{"formula": "•Si≡O3 defect near the SiO2/Si(110) interface", "case": "4.3 Å into the amorphous SiO2 from interface 2, total charge 0, reaction: Si• + H2O → Si-OH + H", "xc": "LC-ωPBE", "remark": "one path at one site in one model; an end point may not be fully relaxed; the path dips below its start; not checked against measurements", "ΔEIS vs. DB⁰ + H2O(g) [eV]": 0.10}
{"formula": "Si dangling bond bonded to two C atoms and one N atom near the interface between nitrided SiO₂ and 4H-SiC(112̄0)", "case": "0.6 Å into the 4H-SiC from interface 1, total charge 0, reaction: Si• + H2O → Si-OH + H", "xc": "r2SCAN meta-GGA", "remark": "one path at one site in one model; the bonds that change differ from those named; the reactants have a lower arrangement; not checked against measurements", "ΔEIS vs. DB⁰ + H2O(g) [eV]": -0.13}
{"formula": "threefold-coordinated C with one dangling bond and three C neighbours, near the SiO2/diamond(111) interface", "case": "0.7 Å into the diamond from interface 1, total charge 0, reaction: C• + H2O → C-OH + H", "xc": "r2SCAN meta-GGA", "remark": "one path at one site in one model; an end point may not be fully relaxed; not checked against measurements", "ΔEIS vs. DB⁰ + H2O(g) [eV]": -0.27, "relative energy of the transition state (zero: separated neutral dangling bond and H2O gas molecule) [eV]": 2.96, "energy of the reaction-path end point relative to the neutral dangling bond and H2O at infinite separation [eV]": 2.31}